aqueous [Zn(H2PO4)3(H2O)3]⁻ (octahedral, singlet, ligand bound by 2 phosphoryl O and 1 phosphoryl OH, protonated at coordinated phosphoryl O and phosphoryl O ×5; ligand, in any protonation state: phosphate) was studied in B3LYP-D4/C-PCM with 12 explicit outer waters, where its average Zn–O(phosphoryl) bond length equals 2.097 Å, its mean bond length from Zn to the ligand's phosphoryl OH equals 2.255 Å, its mean Zn–O(H2O) bond length equals 2.131 Å, its number of hydrogen bonds accepted from the solute by outer-shell water molecules equals 5 and its number of solute–outer water hydrogen bonds with the solute as acceptor equals 9.